rhombohedral Sr<sub>2</sub>PtCu [R3m, No. 160] by r2SCAN+rVV10 => V<sub>zz</sub>(Pt) 19.5 ×10²¹ V/m², Pt quadrupolar asymmetry parameter η<sub>Q</sub> 0.00
monoclinic Mn<sub>2</sub>Pd<sub>6</sub>Pt [C2/m, No. 12] by r²SCAN => V<sub>zz</sub>(Pt) -6.04 ×10²¹ V/m², Pt quadrupolar asymmetry parameter η<sub>Q</sub> 0.88
orthorhombic C<sub>8</sub>H<sub>24</sub>AuIP<sub>2</sub> [Cmcm, No. 63] by r2SCAN+rVV10 => V<sub>zz</sub>(Au) 73.1 ×10²¹ V/m², Au quadrupolar asymmetry parameter η<sub>Q</sub> 0.06, magnitude of C<sub>Q</sub>(Au) 967 MHz, highest ν<sub>NQR</sub>(Au) 484 MHz
orthorhombic MgAuZn<sub>4</sub> [Cmcm, No. 63] by r²SCAN => V<sub>zz</sub>(Au) 14.7 ×10²¹ V/m², Au quadrupolar asymmetry parameter η<sub>Q</sub> 0.15
Sr2PdAuGa4 [Amm2] by r²SCAN => V<sub>zz</sub>(Au) -13.5 ×10²¹ V/m², Au quadrupolar asymmetry parameter η<sub>Q</sub> 0.98
Zr3PdPt2Zn2In [Amm2] by r²SCAN => V<sub>zz</sub>(Pd) -4.17 ×10²¹ V/m², V<sub>zz</sub>(Pt) 35.0 ×10²¹ V/m², Pt quadrupolar asymmetry parameter η<sub>Q</sub> 0.23
rhombohedral ScPd<sub>3</sub>Au<sub>3</sub> [R-3, No. 148] by r²SCAN => V<sub>zz</sub>(Au) 10.7 ×10²¹ V/m², Au quadrupolar asymmetry parameter η<sub>Q</sub> 0.28, magnitude of C<sub>Q</sub>(Au) 142 MHz, highest ν<sub>NQR</sub>(Au) 71.8 MHz
hexagonal PdPtAl [P6<sub>3</sub>/mmc, No. 194] by r²SCAN => V<sub>zz</sub>(Pt) -20.4 ×10²¹ V/m², Pt quadrupolar asymmetry parameter η<sub>Q</sub> 0.00
tetragonal Ti<sub>2</sub>RuIr [P4/mmm, No. 123] by r²SCAN => V<sub>zz</sub>(Ir) 8.97 ×10²¹ V/m², Ir quadrupolar asymmetry parameter η<sub>Q</sub> 0.00, magnitude of C<sub>Q</sub>(Ir) 177 MHz, highest ν<sub>NQR</sub>(Ir) 88.5 MHz
hexagonal Hf<sub>5</sub>Ir<sub>3</sub> [P6<sub>3</sub>/mcm, No. 193] by r²SCAN => V<sub>zz</sub>(Ir) -4.76 ×10²¹ V/m², Ir quadrupolar asymmetry parameter η<sub>Q</sub> 0.68, magnitude of C<sub>Q</sub>(Ir) 93.9 MHz, highest ν<sub>NQR</sub>(Ir) 50.4 MHz
AuIn3Sn2S8 [R3m] by r²SCAN => V<sub>zz</sub>(Au) -5.09 ×10²¹ V/m², Au quadrupolar asymmetry parameter η<sub>Q</sub> 0.00, magnitude of C<sub>Q</sub>(Au) 67.3 MHz, highest ν<sub>NQR</sub>(Au) 33.7 MHz
tetragonal Y<sub>2</sub>Ni<sub>3</sub>IrSi<sub>4</sub> [P-4m2, No. 115] by r²SCAN => V<sub>zz</sub>(Ir) -11.3 ×10²¹ V/m², Ir quadrupolar asymmetry parameter η<sub>Q</sub> 0.00, magnitude of C<sub>Q</sub>(Ir) 223 MHz, highest ν<sub>NQR</sub>(Ir) 112 MHz
Ca3Pd9AuB2 [P-3m1] by r²SCAN => V<sub>zz</sub>(Au) -30.0 ×10²¹ V/m², Au quadrupolar asymmetry parameter η<sub>Q</sub> 0.00, magnitude of C<sub>Q</sub>(Au) 396 MHz, highest ν<sub>NQR</sub>(Au) 198 MHz
Y2NiIr [Amm2] by r²SCAN => V<sub>zz</sub>(Ir) 15.0 ×10²¹ V/m², Ir quadrupolar asymmetry parameter η<sub>Q</sub> 0.52
tetragonal Sc<sub>4</sub>Rh<sub>3</sub>Ir [I4/mmm, No. 139] by r²SCAN => V<sub>zz</sub>(Ir) -0.75 ×10²¹ V/m², Ir quadrupolar asymmetry parameter η<sub>Q</sub> 0.00
La8Au2C [C2/m] by r²SCAN => V<sub>zz</sub>(Au) 22.3 ×10²¹ V/m², Au quadrupolar asymmetry parameter η<sub>Q</sub> 0.36, magnitude of C<sub>Q</sub>(Au) 294 MHz, highest ν<sub>NQR</sub>(Au) 150 MHz, V<sub>zz</sub>(C) -0.60 ×10²¹ V/m², C quadrupolar asymmetry parameter η<sub>Q</sub> 0.29
orthorhombic Sr<sub>2</sub>Rh<sub>2</sub>Ir [Immm, No. 71] by r²SCAN => V<sub>zz</sub>(Ir) 17.9 ×10²¹ V/m², Ir quadrupolar asymmetry parameter η<sub>Q</sub> 0.49, magnitude of C<sub>Q</sub>(Ir) 353 MHz, highest ν<sub>NQR</sub>(Ir) 183 MHz
tetragonal In<sub>2</sub>BiAs [I-42d, No. 122] by r2SCAN+rVV10 => V<sub>zz</sub>(Bi) -2.66 ×10²¹ V/m²
rhombohedral BaMgPtAg [R3m, No. 160] by r²SCAN => V<sub>zz</sub>(Pt) 14.0 ×10²¹ V/m², Pt quadrupolar asymmetry parameter η<sub>Q</sub> 0.00
orthorhombic Ba<sub>2</sub>NiIrIn<sub>4</sub> [Amm2, No. 38] by r²SCAN => V<sub>zz</sub>(Ir) 20.6 ×10²¹ V/m², Ir quadrupolar asymmetry parameter η<sub>Q</sub> 0.03
triclinic KHg<sub>2</sub>SeBr<sub>8</sub> [P-1, No. 2] by r2SCAN+rVV10 => V<sub>zz</sub>(Hg) -50.7 ×10²¹ V/m², Hg quadrupolar asymmetry parameter η<sub>Q</sub> 0.07
LaAgAuAl2 [I-4m2] by r²SCAN => V<sub>zz</sub>(Au) -3.48 ×10²¹ V/m², Au quadrupolar asymmetry parameter η<sub>Q</sub> 0.00, magnitude of C<sub>Q</sub>(Au) 46.0 MHz, highest ν<sub>NQR</sub>(Au) 23.0 MHz
rhombohedral Sc<sub>4</sub>CuAu<sub>2</sub>Ga [R-3m, No. 166] by r²SCAN => V<sub>zz</sub>(Au) 0.35 ×10²¹ V/m², Au quadrupolar asymmetry parameter η<sub>Q</sub> 0.00
rhombohedral PtAu<sub>2</sub>Sn<sub>3</sub> [R-3c, No. 167] by r²SCAN => V<sub>zz</sub>(Pt) -6.33 ×10²¹ V/m², Pt quadrupolar asymmetry parameter η<sub>Q</sub> 0.00, V<sub>zz</sub>(Au) -17.0 ×10²¹ V/m², Au quadrupolar asymmetry parameter η<sub>Q</sub> 0.00, magnitude of C<sub>Q</sub>(Au) 225 MHz, highest ν<sub>NQR</sub>(Au) 112 MHz
monoclinic IrCu<sub>3</sub>Zn [P2<sub>1</sub>/m, No. 11] by r²SCAN => V<sub>zz</sub>(Ir) 1.18 ×10²¹ V/m², Ir quadrupolar asymmetry parameter η<sub>Q</sub> 0.22, magnitude of C<sub>Q</sub>(Ir) 23.2 MHz, highest ν<sub>NQR</sub>(Ir) 11.7 MHz
tetragonal NbAu [P4/mmm, No. 123] by r²SCAN => V<sub>zz</sub>(Au) -17.4 ×10²¹ V/m², Au quadrupolar asymmetry parameter η<sub>Q</sub> 0.00
WMnIr2 [I4/mmm] by r²SCAN => V<sub>zz</sub>(Ir) 2.74 ×10²¹ V/m², Ir quadrupolar asymmetry parameter η<sub>Q</sub> 0.00
La8Rh2IrPt [P2/m] by r²SCAN => V<sub>zz</sub>(Ir) -27.4 ×10²¹ V/m², Ir quadrupolar asymmetry parameter η<sub>Q</sub> 0.35, magnitude of C<sub>Q</sub>(Ir) 541 MHz, highest ν<sub>NQR</sub>(Ir) 276 MHz
monoclinic HgTl<sub>4</sub>OSe [P2<sub>1</sub>/m, No. 11] by r2SCAN+rVV10 => V<sub>zz</sub>(Hg) 6.60 ×10²¹ V/m², Hg quadrupolar asymmetry parameter η<sub>Q</sub> 0.63, magnitude of C<sub>Q</sub>(Hg) 61.7 MHz, highest ν<sub>NQR</sub>(Hg) 32.9 MHz
Sr3Pt2Sn4 [C2/m] by r²SCAN => V<sub>zz</sub>(Pt) 38.6 ×10²¹ V/m², Pt quadrupolar asymmetry parameter η<sub>Q</sub> 0.25
monoclinic Ba<sub>4</sub>IrAg [C2/c, No. 15] by r²SCAN => V<sub>zz</sub>(Ir) 6.27 ×10²¹ V/m², Ir quadrupolar asymmetry parameter η<sub>Q</sub> 0.41, magnitude of C<sub>Q</sub>(Ir) 124 MHz, highest ν<sub>NQR</sub>(Ir) 63.6 MHz
cubic Hg<sub>3</sub>OCl<sub>4</sub> [P2<sub>1</sub>3, No. 198] by r²SCAN => V<sub>zz</sub>(Hg) -52.4 ×10²¹ V/m², Hg quadrupolar asymmetry parameter η<sub>Q</sub> 0.14, magnitude of C<sub>Q</sub>(Hg) 491 MHz, highest ν<sub>NQR</sub>(Hg) 246 MHz